First-principles data

Task: estimate the r2SCAN result for Ag substituting for W in amorphous W₂N (mean over sites) (remark: not checked against measurements; a learned potential made the glass; only 1 site gave a value; sites were chosen for an easy hop of the host's atom).
Answer: relative activation energy for vacancy hopping vs W (barrier difference less binding) -1.52 eV

Task: estimate the r2SCAN result for an O atom (bonded to 2 In and 1 Ga; 2.71 Å from the defect) at interstitial H (charge -1; as a hydroxyl; nearest metals Zn at 2.4 Å, In at 2.5 Å, Zn at 2.6 Å, Zn at 3.0 Å and In at 3.0 Å) in amorphous phase of In-Ga-Zn-O with 2:1:2 cation stoichiometry (remark: not checked against measurements; a learned potential made the glass; it may ionize in a larger cell; metals trap two of the electrons, and in HSE06 such forms are almost never as stable as charge +1; includes a lasting rearrangement of the glass; without the cell's charged background, about 0.2 eV higher per unit of positive charge; with the core hole its sign may differ).
Answer: O 1s binding energy shift in the initial-state approximation, relative to the O mean in the pristine film 0.01 eV and O 1s binding energy shift in the initial-state approximation, relative to the same atom without the defect 0.03 eV

Task: estimate the r²SCAN with half a core hole result for a random O atom in amorphous In-Ga-Zn oxide (In:Ga:Zn = 4:1:1) (defect-free) (remark: such values missed their lab check; a learned potential made the glass).
Answer: centroid of the O K-edge X-ray absorption spectrum from 528 to 548 eV, broadened by 1 eV, aligned to the experimental peak of ZnO and averaged over the 3 O sites coordinated by 2 In and 2 Zn 538.62 eV, E_centroid (O K-edge XAS, 528–548 eV, 1 eV broadening, calibrated to expt. ZnO peak, avg. of the 6 sites bonded to 3 In) 538.18 eV, centroid of the O K-edge X-ray absorption spectrum from 528 to 548 eV, broadened by 1 eV, aligned to the experimental peak of ZnO and averaged over the 4 O sites coordinated by 3 In and 1 Ga 538.72 eV, centroid of the O K-edge X-ray absorption spectrum from 528 to 548 eV, broadened by 1 eV, aligned to the experimental peak of ZnO and averaged over the 12 O sites coordinated by 3 In and 1 Zn 538.42 eV, E_centroid (O K-edge XAS, 528–548 eV, 1 eV broadening, calibrated to expt. ZnO peak, avg. of the 8 sites bonded to 4 In) 538.26 eV and O K-edge XAS centroid (528–548 eV, 1 eV broadening, calibrated to the measured ZnO peak, averaged over the 3 O sites bonded to 1 In, 1 Ga and 1 Zn) 538.95 eV

Q: What does PBEsol give for IrO2 (P42/mnm) (rutile-type structure, in tension along [110], other stresses relaxed) (remark: not checked against measurements; in r2SCAN an instability sets in before the peak)?
A: The engineering strain corresponding to the ideal tensile strength is 15 %.

Q: What does optB86b-vdW on r²SCAN geometries give for Nb on Zr's site in ZrN (Fm-3m) (rich limits set by the pure elements or spontaneous vacancies, ignoring other compounds) (remark: not checked against measurements)?
A: The dissolution energy of Nb from bulk Nb (Zr-rich) is 1.15 eV and the dissolution energy of Nb from bulk Nb (N-rich) is -1.66 eV.

Task: estimate the CCSD(T)//ωB97X-D3(BJ) result for the gas-phase dissociative electron attachment e⁻ + GeHEt3 → GeHEt2 + C2H5⁻ (remark: not checked against measurements).
Answer: thermodynamic threshold (T = 0 K) 3.52 eV

Task: estimate the r2SCAN result for Mn replacing Co at the Σ3 (112)[1-10] symmetrical tilt grain boundary in C1 CoSi₂ (substituting on the most open Co site, one solute atom per 1.04 nm²) (remark: not checked against measurements).
Answer: bulk-to-segregation-site energy difference for the solute, substitutional in bulk CoSi₂ as reference (negative = exothermic segregation) -0.72 eV

Task: estimate the r2SCAN result for a Ru_Si center in hafnon (hafnium orthosilicate).
Answer: d_min(Ru–O), q = +3 1.72 Å, Ru off-site displacement, q = +3 0.20 Å, d_min(Ru–O), q = +2 1.76 Å, Ru off-site displacement, q = +2 0.00 Å, d_min(Ru–O), q = -1 1.89 Å and Ru off-site displacement, q = -1 0.01 Å

Task: estimate the r2SCAN result for an As_O center in polar orthorhombic hafnium dioxide (No. 29) (on the 4a site with 3 Hf + 1 O neighbours at a mean 2.21 Å).
Answer: number of singly occupied orbitals in the +7 charge state 0.0

Task: estimate the one-shot HSE06 on r²SCAN+rVV10 orbitals and geometries result for free-standing TiO₂ in the rutile structure (P42/mnm, (110) slab, thickness = 6 cation layers) (2×1 cell, bare, doped with 2 Dy for Ti and 1 O vacancy per 38 Å² cell, dopants in the outermost cation layer) (remark: not checked against measurements; includes a lasting rearrangement of the host; one-shot gaps come out too wide in this compound; the k-mesh can miss a band edge; 4f levels left out).
Answer: electron affinity χ on the dopant side 3.89 eV, electron affinity of the far surface 4.40 eV and computed electronic band gap (counting any surface states) 3.9 eV

Task: estimate the LDA + Kubo-Greenwood on PBEsol geometries result for antisite disorder in Al3Ti (I4/mmm) (D022 structure, long-range order parameter 0.50, where 1 is ordered and 0 random, begun with parallel moments, atoms at rest, averaged over directions) (remark: not checked against measurements; a cell changed shape, which a film might not allow; relaxed without spin).
Answer: residual resistivity ρ_↑ of the spin channel parallel to the initial magnetic moments 290 μΩ cm and residual electrical resistivity of the down-spin subband alone (initial moments taken as spin up) 290 μΩ cm

Q: What does RPBE//r²SCAN+rVV10 give for the etch reaction YF3(s) + 2 PMe3(g) → YF3(PMe3)2(g) of crystalline YF₃ (Pnma) (remark: only r2SCAN+rVV10 has a lab check's verdict)?
A: The energy change of the overall reaction per etched atom is 1.19 eV.